Compound & Symmetry & Case & Theory & Remark & Result \\
\hline
Ca$_{2}$LaAgF$_{8}$ & I4/mmm, No. 139 & neutral $\mathrm{Ag_{Ca}}$, 24-atom supercell, referenced to the pure elements & r²SCAN & - & formation enthalpy 8.9 eV \\
Hf$_{2}$MoRu & P4/mmm, No. 123 & (110) slab, film 11.4 angstroms in thickness & HSEsol & doubtful: it includes the strain energy of another functional's geometry & surface energy per unit area 2.7 J/m² \\
ScTi2Ga4 & I4/mmm & (101) surface, 8.3 Å film & PBEsol & - & N(E) within ~0.2 eV of E$_{F}$ 0.910 states/eV per atom \\
W$_{6}$Mo & Fmmm, No. 69 & (010) slab, film 8.9 angstroms in thickness & AM05 & doubtful: it includes the strain energy of another functional's geometry & surface energy per unit area 3.7 J/m² \\
In$_{3}$Ga$_{2}$P$_{4}$Sb & Cm, No. 8 & (010) slab, film 6.2 angstroms in thickness & PBEsol & - & theoretical band gap 0.4 eV \\
SrHfP$_{2}$ & R3m, No. 160 & $\mathrm{Te_{P}}$ (6-fold site), 1 of 14 replaced & HISS & - & N(E) within ~0.4 eV of E$_{F}$ 0.155 states/eV per atom \\
WTi3O8 & Immm & (001) surface, 10.0 Å film & HSE12s & - & magnetic moment 0.1 μB/atom \\
GaAlAsSb & R3m & (11-20) surface, 4.2 Å film & r²SCAN & - & theoretical band gap 1.8 eV \\
VSiO$_{3}$ & C2/c, No. 15 & (001) slab, film 7.4 angstroms in thickness & r2SCAN+D3(BJ)-ATM & not the ground state & electron affinity χ 4.1 eV \\
WSi5C5N & P1 & far pair & r²SCAN & doubtful: the cell, or its vacuum, may be too small for this result & binding energy E$_{b}$ of the defect pair (negative for attraction) -0.091 eV \\
hafnium(IV) iodide & P2/c, No. 13 & $\mathrm{Zr_{Hf}}$, 8.33% Zr-doped & HSE06+D3 & - & unit-cell parameter a 7.405 Å; lattice parameter b 8.677 Å; unit-cell edge length c 7.100 Å; ⟨d⟩ from the doped site to its 6 NNs 2.870 Å; volume change per atom 0.073 % \\
BaIrNiSi$_{2}$ & I-4m2, No. 119 & - & MACE-MPA-0 (machine-learned potential) & - & bulk modulus B 75 GPa \\
InAlPSb & Cc, No. 9 & - & HSE06 & - & unit-cell parameter a 8.519 Å; lattice parameter b 8.517 Å; unit-cell edge length c 7.269 Å; volumetric mass density 4.528 g/cc; average nearest-neighbor distance ⟨d$_{NN}$⟩ 2.503 Å; β (conventional cell) 125.0 ° \\
ZrNb$_{2}$C$_{2}$ & Immm, No. 71 & (100) slab, film 4.8 angstroms in thickness & r2SCAN+SOC & - & workfunction 3.4 eV \\
Rb2CaZn2S4 & C2/m & - & PET-OMat-S (machine-learned potential) & - & cell volume per atom 26 A^3/atom \\
LaNi$_{2}$SbN & Cmcm, No. 63 & (100) slab, film 5.6 angstroms in thickness & HSE06 & - & theoretical band gap 0.0 eV \\